reaction Al(C2H5)3Cl* + ZrCpCl2* → Zr(C2H5)CpCl2* + Al(C2H5)2Cl* on Al-terminated D023-ZrAl3(110) | optB88-vdW//rev-vdW-DF2 (remark: the same calculation in rev-vdW-DF2 missed its lab check; further bonds break past the saddle) | activation barrier from the separately adsorbed reactants: 1.28 eV
α-cristobalite SiO2(101) surface with 4.9 single silanol groups/nm², reaction Zn-O-H* + SiH3(NiPr2) → Zn-O-SiH3* + HNiPr2 (next cycle's ligand exchange; following O-H* + ZnMe2 → O-ZnMe* + CH4 and then O-ZnMe* + H2O → O-Zn(OH)* + CH4; the grafted Zn is bonded to one O and one OH of the surface), 1.63 nm² cell | HSE06-D3(BJ)//r2SCAN+rVV10 (remark: not checked against measurements; the reference surface relaxed to a lower form) | adsorption energy before reaction (negative if bound): -0.79 eV | reaction energy (from the separated reactants to the separated products): -0.56 eV | reaction energy (from the separated reactants to the adsorbed products, before desorption): -1.06 eV | desorption energy of the gaseous product: 0.49 eV
third intermediate in the aqueous cleavage of the Si-O bond of Si(OSiH3)3-OSiH3 (a cluster model of SiO2) by two HF, 3 further explicit waters, etchant at 1 mol/L, its parts already together, associative path; at this point: adduct | ωB97M-V/SMD//B3LYP-D4 | Si-O Wiberg bond order (bond to the leaving group): 0.31 | intrinsic atomic orbital charge on the central Si: 1.92 e | intrinsic atomic orbital charge on the leaving O: -0.84 e | Si-F Wiberg bond order (new bond): 0.52
hydroxylated bixbyite Y2O3(111), with 3.1 bridging OH per nm², surface Y atom (bonded to 6 O, and to Cl of the adsorbate; 1.5 Å below the adsorbate-free surface's top heavy atom; one of 4 alike) beside reacted HfCl4 (split into Cl3Hf (on O and Y) and Cl (on Y)), coverage 0.52 per nm² | r2SCAN+rVV10 (remark: other products may be lower) | shortest bond length Y-O: 2.23 Å | longest bond length Y-O: 2.51 Å | bond length Y-Cl (to the adsorbate): 3.04 Å
zinc-blende ZnS (space group F-43m), Ag(Zn)–H(i) pair, in its lowest form at each charge | HSE06 (remark: not checked against measurements) | relaxation volume (charge 0): 16.0 Å³ | slope of the formation energy with tensile biaxial strain in the (001) plane (charge 0): -62 meV/% | slope of the formation energy with tensile strain under uniaxial stress along [110] (charge 0, minimum over orientations): -34 meV/% | slope of the formation energy with tensile strain under uniaxial stress along [110] (charge 0, maximum over orientations): -29 meV/%
initially clean asymmetric-dimer Ge(100)-p(2×2) with O added to a coverage of 1.6 × 10¹⁴ atoms/cm², recoil ejection of O from the surface, kick along the outward normal to the O atom, which has 2 O-Ge bonds to the surface and lies 0.10 Å below the highest atom, 1.28 nm² cell at 0 K, one trajectory after a recoil of 7.325 eV | r2SCAN molecular dynamics | gain in potential energy (at 5.93 fs): 1.51 eV | gain in potential energy (at 13.09 fs): 3.88 eV | gain in potential energy (at 22.77 fs): 5.14 eV | gain in potential energy (at 34.34 fs): 5.48 eV | gain in potential energy (at 47.28 fs): 5.73 eV | gain in potential energy (at 63.71 fs): 5.86 eV
(111) face of bare aluminum, ordered monolayer of the thiol C18H38S (R-SH → RS* + ½ H2, R = octadecyl), 3.63 molecules per nm², 1 per cell | rev-vdW-DF2 (remark: not checked against measurements) | work function of the uncoated surface: 4.27 eV
amorphous In-Ga-Zn oxide (In:Ga:Zn = 5:1:3), In atom (with a share of the trapped electrons; neighbours O at 2.15, 2.18, 2.18 and 2.22 Å; nearest metal In at 2.90 Å; 1.77 Å from the defect) at an O vacancy holding one H (charge -1; as H on metal; the missing O was bonded to 4 In; nearest metals In at 1.7 Å, In at 1.8 Å, In at 2.2 Å, In at 2.4 Å and Zn at 3.2 Å) | HSE06 ΔSCF on r2SCAN geometries (remark: not checked against measurements; a learned potential made the glass; it may ionize in a larger cell; metals trap two of the electrons, and in HSE06 such forms are almost never as stable as charge +1; without the cell's charged background, about 0.2 eV higher per unit of positive charge) | core-level In 3d binding-energy shift (relative to its element's mean in the defect-free film): -0.33 eV
zinc-blende GaAs, B(Ga)–Va(As) pair, net spin 0 μB at charge +3 and 1 μB at charge +2 | HISS (remark: one charge is never the lowest (negative U); such values missed their lab check) | relaxation energy (charge +3, from the geometry of charge +2): 0.43 eV | Huang Rhys factor (charge +3, from the geometry of charge +2): 31 | effective phonon energy (charge +3, along the +3/+2 configuration coordinate): 13 meV | relaxation energy (charge +2, from the geometry of charge +3): 0.17 eV | Huang Rhys factor (charge +2, from the geometry of charge +3): 15 | effective phonon energy (charge +2, along the +3/+2 configuration coordinate): 10 meV
4H-SiC (space group P63mc), Mg on Si's site next to Si on C's site, on the hexagonal site of Si and the quasi-cubic site of C, net spin 2 μB at charge +2 and 1 μB at charge +1, in a metastable form at charge +2 | HSE06 + one-dimensional multiphonon theory (remark: it has rearranged away from the named sites; one charge is never the lowest (negative U); depends on where the coupling is taken; such values missed their lab check badly, and real capture can be far faster) | direct multiphonon capture cross-section at 300 K (hole capture at charge +1): 1e-17 cm² | direct multiphonon capture cross-section at 150 K (hole capture at charge +1): 1.6e-18 cm² | direct multiphonon capture cross-section at 450 K (hole capture at charge +1): 2.6e-17 cm² | direct multiphonon capture coefficient at 300 K (hole capture at charge +1): 9.5e-11 cm³/s | activation energy of the capture cross-section near 300 K (hole capture at charge +1): 0.06 eV
zincite (ZnO), Al(Zn)–Mg(Zn) pair, charge +1, Cs symmetry, local vibrational mode: the 5th highest of 9, in a phonon gap | r2SCAN (remark: its lab check passed, but had no case like this) | harmonic wavenumber: 335 cm-1 | harmonic wavenumber (²⁶Mg in place of ²⁴Mg at the defect's Mg): 332 cm-1 | harmonic wavenumber (¹⁸O in place of ¹⁶O at an O 1.79 Å from the defect's Al): 331 cm-1
clean AlN(11-20), neutral Ca atom on Al's site, 1.07 nm² cell | rev-vdW-DF2//r2SCAN+rVV10 (remark: r2SCAN+rVV10 missed its lab check; includes a rearrangement of the surface) | segregation energy from the fifth atomic layer to the top atomic layer (negative if favourable): -2.97 eV | segregation energy from the fifth atomic layer to the second atomic layer (negative if favourable): -0.70 eV | segregation energy from the fifth atomic layer to the third atomic layer (negative if favourable): -0.27 eV | segregation energy from the fifth atomic layer to the fourth atomic layer (negative if favourable): -0.11 eV
zinc-blende CdTe (space group F-43m), Bi on Te's site | r2SCAN+rVV10 | Bader charge of the Bi atom (defect charge -1): -0.46 e
rutile GeO2 (space group P42/mnm), Ir on Ge's site, net spin 2 μB at charge +1 and 1 μB at charge 0 | HISS (remark: such barriers missed their lab check, and real ones can be far lower) | classical capture barrier from the configuration-coordinate curves (electron capture at charge +1): 1.83 eV | Marcus capture barrier (electron capture at charge +1): 1.84 eV | classical capture barrier from the configuration-coordinate curves (hole capture at charge 0): 0.33 eV | Marcus capture barrier (hole capture at charge 0): 0.32 eV
Si(100)-(2×1), with one OH and one H on each dimer, and every OH on the same side of the row, reaction O-H* + O-GaMe2* → (O)2GaMe* + CH4 (later ligand exchange; following O-H* + GaMe3 → O-GaMe2* + CH4; the grafted Ga is bonded to one O and one OH of the surface), 1.18 nm² cell | HSE06-D3(BJ)//r2SCAN+rVV10 with a ωB97M-V cluster correction (remark: not checked against measurements) | reaction energy (to the separated products): -0.09 eV | reaction energy (to the adsorbed products, before desorption): -0.28 eV | desorption energy of the gaseous product: 0.19 eV
polar Pca2₁ ZrO2 with cation-site fractions of 3.12% Zn and 3.12% W, stress-free, one quasi-random Zr30ZnWO64 cell, uniform polarization reversal with the polar and spacer layers swapping roles | r2SCAN (remark: the same calculation in r2SCAN+rVV10 missed its lab check; another path to the same state is lower; real films switch at far lower fields) | intrinsic coercive field from the path's steepest slope (forward): 9.1 MV/cm | intrinsic coercive field from the path's steepest slope (backward): 8.7 MV/cm